Simulation summary

PtCuAl4(100) in I422, No. 97, 6.1-Å-thick slab by PBEsol (remark: doubtful) -> electronic density of states near the Fermi level (within about 0.2 eV) 0.519 states/eV per atom
HfSnSe4 in C2/m by PBE+D3(BJ) -> electronic density of states near the Fermi level (within about 0.2 eV) 0.236 states/eV per atom
PdPt5Ge3 in Amm2 by PBEsol -> electronic density of states near the Fermi level (within about 0.2 eV) 0.231 states/eV per atom, G_VRH 42.55 GPa, aggregate Young's modulus Y (VRH) 119.6 GPa, ν_VRH 0.405, polycrystalline longitudinal sound velocity 4.101 km/s, polycrystalline shear wave velocity 1.640 km/s
BaZrTe6 in Amm2, No. 38, 2D sheet, number of layers: 1 by PBE+D3(BJ) -> electronic density of states near the Fermi level (within about 0.2 eV) 0.384 states/eV per atom